pristine Ir(111) slab, band of the Ir-F stretch of F bonded to Ir (one mode per cell) at the reacting site before the step F* + H* → HF (earlier: HF dissociates at a bond to H), 1.0 nm² surface cell
functional: PBEsol
remark: not checked against measurements
I_IR per cell (E ⊥ surface): 18 km/mol

α-cristobalite SiO₂(101) slab with 4.9 single Si–OH groups per square nanometer of surface, reaction O-Zr(C5H5)(NMe2)2* + NH3 → O-Zr(NH2)(NMe2)2* + CpH (co-reactant's ligand exchange; following O-H* + ZrCp(NMe2)3 → O-Zr(C5H5)(NMe2)2* + HNMe2; the grafted Zr is bonded to one O of the surface), cell area 1.63 nm²
functional: transition-state theory on HSE06-D3(BJ)//r2SCAN+rVV10
remark: r2SCAN+rVV10 missed its lab check on barriers; a barrierless path may exist; a higher saddle may lie on the way; the products lie above the transition state
log10 of the first-order rate constant in s⁻¹ for barrier crossing from the adsorbed state at 300 °C: 0.0
log10 of the first-order rate constant in s⁻¹ for barrier crossing from the adsorbed state at 400 °C: 1.9

the aqueous cleavage of the Si-O bond of Si(OH)2F-OSiH3 (a cluster model of SiO2) by HF, 4 further explicit waters, etchant at 1 mol/L, associative path
functional: ωB97M-V/SMD//B3LYP-D4
remark: this method missed its lab check
relative Gibbs energy of the pre-reactive complex (25 °C, separated reactants as zero): 26.6 kJ mol⁻¹
ΔG_TS1 relative to the sum of the isolated reactants (Si–F bond making, T = 25 °C): 37.6 kJ mol⁻¹
relative Gibbs energy of intermediate 1 (adduct, 25 °C, separated reactants = 0): 15.7 kJ mol⁻¹
Gibbs energy ΔG of transition state 2 (transfer of hydrogen) relative to the infinitely separated reactants at 25 °C: 38.6 kJ mol⁻¹
Gibbs energy ΔG of the 2nd intermediate (addition complex) relative to the infinitely separated reactants at 25 °C: 34.9 kJ mol⁻¹
Gibbs free energy of the product complex relative to the separated reactants at 25 °C: 15.5 kJ mol⁻¹

amorphous indium gallium zinc oxide with an atomic ratio of In:Ga:Zn = 2:1:3, Zn atom (bonded to 4 O at 1.90 to 2.02 Å) (the higher in coupling of 2 such), non-defective cell, melt-quench realization 3
functional: r2SCAN
remark: such values missed their lab check; a learned potential made the glass
nuclear quadrupole coupling constant C_Q of ⁶⁷Zn: 14.4 MHz
asymmetry parameter of the nuclear quadrupole interaction: 0.55

an extra Ag atom in amorphous Si2N2O, charge +1, mean over cells
functional: r2SCAN
remark: a learned potential made the glass
Bader net charge q_B of Ag at the top of the migration barrier: 0.55 e
total spin moment at the transition state (TS) of the hop: 0.0 μ_B
Ag nearest-neighbor distance at the top of the migration barrier: 2.15 Å
elastic strain energy of the glass network at the migration transition state: 1.38 eV

CdS (cadmium sulfide) [F-43m, cubic], (111) surface plane, 20.4 Å thick slab, stepped cut, 8.31 × 8.31 Å surface cell, γ = 60°, S atom 1.03 Å below the topmost atom on one of the two faces
functional: r2SCAN
remark: may depend on the slab's thickness
q_Bader: -0.94 e
shortest sulfur-cadmium distance: 2.508 Å

amorphous HfO₂/amorphous In₂O₃ heterostructure, In atom (bonded to 5 O at 2.13 to 2.23 Å; 4.7 Å from the defect's centre; 6.1 Å into the amorphous In2O3 from the other interface) at N on O's site with added H (charge +6; 4.6 Å into the amorphous In2O3 from the interface) in a stack
functional: PBEsol ΔSCF on HSE06 geometries
remark: atoms' shifts narrowly missed their lab check; one small model of the interface; includes a wider rearrangement of the stack; an unsure alignment; atoms move off their sites
In 3d BE shift (reference: mean peak position inside the amorphous In₂O₃, defect absent): 0.73 eV
initial-state contribution to the In 3d core-level shift relative to the mean line position inside defect-free amorphous In₂O₃: 0.79 eV
final-state contribution to the In 3d core-level shift relative to the mean line inside defect-free amorphous In₂O₃: -0.06 eV

amorphous indium gallium zinc oxide with an atomic ratio of In:Ga:Zn = 2:3:1, In atom (bonded to 5 O; to 6 O without the defect; 2.42 Å from the defect) at an O vacancy (charge 0; the missing O was bonded to 2 In and 2 Ga; nearest metals In at 1.9 Å, Ga at 1.9 Å, Ga at 2.4 Å, In at 2.4 Å and In at 3.6 Å)
functional: HSE06 on r2SCAN geometries
remark: such values missed their lab check, which had only other elements; a learned potential made the glass
¹¹⁵In quadrupolar coupling constant C_Q: 162 MHz